Computed values

* ThCr2Si2-type GdIr2Si2, point defect Ga(Si), site fraction 1/10: GGA-PBEsol (remark: not the ground state) a 4.059 Å, cell length c 9.975 Å, mean dopant-site bond length (CN = 5) 2.477 Å, ΔV_atom/V_atom 0.834 %
* monoclinic RbAgO2 (C2/c): HSE06 a 7.008 Å, b lattice parameter 9.256 Å, cell length c 5.808 Å, ρ_calc 4.195 g cm⁻³, ⟨dNN⟩ 2.203 Å, β angle of the conventional unit cell 108.7 °
* Ta3W3Mo (R3m), Cr substituting for Mo, 1 in 4: r²SCAN a 4.524 Å, cell length c 19.49 Å, mean dopant-site bond length (CN = 14) 2.944 Å, ΔV_atom/V_atom -0.776 %
* monoclinic Co3NiCu2 (Pm): r²SCAN a 3.504 Å, b lattice parameter 3.554 Å, cell length c 5.593 Å, ρ_calc 9.100 g cm⁻³, ⟨dNN⟩ 2.457 Å, mean interatomic distance between nickel and its 12 nearest neighbouring atoms 2.506 Å
* cubic PtGaSi (F-43m): r²SCAN a 5.846 Å
* LaZnSi (P63/mmc), In substituting for Si, 1 in 12: r²SCAN a 4.243 Å, cell length c 17.67 Å, mean dopant-site bond length (CN = 3) 2.568 Å, ΔV_atom/V_atom 1.548 %
* monoclinic AlB3N2P2 (Cm): HSE06+D3 a 12.82 Å, b lattice parameter 3.040 Å, cell length c 5.213 Å, ρ_calc 2.486 g cm⁻³, ⟨dNN⟩ 1.606 Å, β angle of the conventional unit cell 100.9 °
* wurtzite-stannite Cu2CdSiS4, point defect Ag(Cd), site fraction 1/4: r²SCAN a 7.592 Å, b lattice parameter 6.429 Å, cell length c 6.242 Å, mean dopant-site bond length (CN = 4) 2.537 Å, ΔV_atom/V_atom -0.359 %
* trigonal MgLaNi2Ga2 (P-3m1): r²SCAN a 4.201 Å, cell length c 7.067 Å
* monoclinic Mg9AlPd4Cu2 (Cm), intermediate pair configuration: r²SCAN a 11.18 Å, b lattice parameter 8.771 Å, cell length c 10.84 Å, shortest Al–Al distance 4.167 Å
* Ni4Au2Sn7 (C2/m): r²SCAN a 14.49 Å, b lattice parameter 4.191 Å, cell length c 9.045 Å, ρ_calc 9.666 g cm⁻³, ⟨dNN⟩ 2.618 Å, β angle of the conventional unit cell 114.1 °
* WZrSe3Te (P-3m1), In substituting for Zr, 25% In: r2SCAN+rVV10 a 3.555 Å, cell length c 26.74 Å, mean dopant-site bond length (CN = 6) 2.730 Å, ΔV_atom/V_atom -0.058 %